{"formula": "CuAu-ordered GaSb0.5As0.5", "xc": "r2SCAN+rVV10", "mean Bader charge (Ga) [e]": 0.56, "mean Bader charge (Sb) [e]": -0.40, "mean Bader charge (As) [e]": -0.72}
{"formula": "Zr2NiN", "sg": "Cmcm, #63", "xc": "r2SCAN", "mean Bader charge (Zr) [e]": 1.66, "mean Bader charge (Ni) [e]": -1.35, "mean Bader charge (N) [e]": -1.97}
{"formula": "Fe5(TeO3)6Cl2", "sg": "P1", "xc": "r2SCAN+U+rVV10", "mean Bader charge (Fe) [e]": 1.89, "mean Bader charge (Te) [e]": 2.39, "mean Bader charge (Cl) [e]": -0.70, "mean Bader charge (O) [e]": -1.24}
{"formula": "Ba3AlS4Br", "sg": "Pnma, #62", "xc": "r2SCAN+rVV10", "mean Bader charge (Ba) [e]": 1.51, "mean Bader charge (Al) [e]": 2.35, "mean Bader charge (S) [e]": -1.52, "mean Bader charge (Br) [e]": -0.80}
{"formula": "La4YTe5", "sg": "I4/m, #87", "xc": "r2SCAN+rVV10", "mean Bader charge (La) [e]": 1.47, "mean Bader charge (Y) [e]": 1.69, "mean Bader charge (Te) [e]": -1.51}
{"formula": "Ni3Pt3Ga2", "sg": "Pmmm, #47", "xc": "r2SCAN", "mean Bader charge (Ni) [e]": 0.17, "mean Bader charge (Pt) [e]": -0.70, "mean Bader charge (Ga) [e]": 0.80}
{"formula": "LiBaErS3", "sg": "Cmcm, #63", "xc": "r2SCAN", "mean Bader charge (Li) [e]": 0.86, "mean Bader charge (Ba) [e]": 1.51, "mean Bader charge (Er) [e]": 1.96, "mean Bader charge (S) [e]": -1.45}
{"formula": "N3SO2F", "sg": "Cc, #9", "xc": "r2SCAN+rVV10", "mean Bader charge (N) [e]": -0.14, "mean Bader charge (S) [e]": 3.83, "mean Bader charge (O) [e]": -1.34, "mean Bader charge (F) [e]": -0.71}
{"formula": "YMnCo4", "sg": "F-43m, #216", "xc": "r2SCAN", "mean Bader charge (Y) [e]": 1.55, "mean Bader charge (Mn) [e]": 0.40, "mean Bader charge (Co) [e]": -0.49}
{"formula": "CsBaP3", "sg": "C2/m, #12", "xc": "r2SCAN+rVV10", "mean Bader charge (Cs) [e]": 0.74, "mean Bader charge (Ba) [e]": 1.33, "mean Bader charge (P) [e]": -0.69}
{"formula": "BaLaSb2Se6", "sg": "P21/c", "xc": "r2SCAN+rVV10", "mean Bader charge (Ba) [e]": 1.46, "mean Bader charge (La) [e]": 1.85, "mean Bader charge (Sb) [e]": 1.00, "mean Bader charge (Se) [e]": -0.88}
{"formula": "Sc5Cu2Bi", "sg": "I4/mcm, #140", "xc": "r2SCAN", "mean Bader charge (Sc) [e]": 1.32, "mean Bader charge (Cu) [e]": -2.15, "mean Bader charge (Bi) [e]": -2.12}
{"formula": "KLiNpBr5", "sg": "C2/c, #15", "xc": "r2SCAN+U", "mean Bader charge (K) [e]": 0.88, "mean Bader charge (Li) [e]": 0.90, "mean Bader charge (Np) [e]": 2.01, "mean Bader charge (Br) [e]": -0.76}
{"formula": "C30H22N4O8", "sg": "P-1, #2", "xc": "r2SCAN+rVV10", "mean Bader charge (C) [e]": 0.36, "mean Bader charge (H) [e]": 0.22, "mean Bader charge (O) [e]": -1.26, "mean Bader charge (N) [e]": -1.36}
{"formula": "C3H3AgN2", "sg": "Pbca, #61", "xc": "r2SCAN+rVV10", "mean Bader charge (Ag) [e]": 0.51, "mean Bader charge (C) [e]": 0.27, "mean Bader charge (N) [e]": -0.81, "mean Bader charge (H) [e]": 0.09}
{"formula": "YCo3Si2", "sg": "P6/mmm, #191", "xc": "r2SCAN", "mean Bader charge (Y) [e]": 1.73, "mean Bader charge (Co) [e]": -0.65, "mean Bader charge (Si) [e]": 0.10}